## low-density amorphous InGaZnO₄ (5.53 g/cm³), Zn atom (bonded to 4 O; 3.01 Å from the defect) at interstitial H (charge -1; as H on metal; nearest metals Zn at 1.7 Å, Zn at 1.9 Å, Zn at 2.1 Å, Ga at 2.7 Å and Zn at 2.7 Å)
LAK on r²SCAN geometries results
remark: such values missed their lab check; a learned potential made the glass; usually not the lowest form at this charge
C_Q (e²qQ/h) of ⁶⁷Zn: 30.3 MHz

## non-crystalline In–Ga–Zn oxide with [In]:[Ga]:[Zn] = 3:1:1, Zn atom (with a share of the trapped electrons; neighbours O at 1.89, 1.98 and 2.27 Å; nearest metal Ga at 2.33 Å; 1.76 Å from the defect) at an O vacancy holding one H (charge -1; as H on metal; the missing O was bonded to 2 In and 1 Zn; nearest metals Ga at 1.1 Å, Zn at 1.8 Å, Zn at 2.0 Å, In at 3.3 Å and Zn at 3.4 Å)
LAK on r²SCAN geometries results
remark: such values missed their lab check; a learned potential made the glass; it may ionize in a larger cell; metals trap two of the electrons, and in HSE06 such forms are almost never as stable as charge +1
C_Q (e²qQ/h) of ⁶⁷Zn: 36.0 MHz
electric-field-gradient (EFG) asymmetry η: 0.77

## non-crystalline In–Ga–Zn oxide with [In]:[Ga]:[Zn] = 5:1:6, Zn atom (bonded to 4 O; 3.08 Å from the defect) at interstitial H (charge -1; as a hydroxyl; nearest metals Zn at 2.4 Å, In at 2.6 Å, In at 2.8 Å, In at 2.9 Å and In at 3.1 Å)
HSE06 on r²SCAN geometries results
remark: such values missed their lab check; a learned potential made the glass; metals trap two of the electrons, and in HSE06 such forms are almost never as stable as charge +1; includes a lasting rearrangement of the glass
C_Q (e²qQ/h) of ⁶⁷Zn: -14.6 MHz

## non-crystalline In–Ga–Zn oxide with [In]:[Ga]:[Zn] = 1:1:2, Zn atom (with a share of the trapped electrons; neighbours O at 1.91, 1.98 and 2.08 Å; nearest metal Zn at 2.61 Å; 4.59 Å from the defect) at interstitial H (charge -1; as a hydroxyl; nearest metals In at 2.5 Å, In at 2.6 Å, Zn at 2.6 Å, Zn at 2.8 Å and In at 2.9 Å)
HSE06 on r²SCAN geometries results
remark: such values missed their lab check; a learned potential made the glass; metals trap two of the electrons, and in HSE06 such forms are almost never as stable as charge +1
C_Q (e²qQ/h) of ⁶⁷Zn: 21.5 MHz
electric-field-gradient (EFG) asymmetry η: 0.33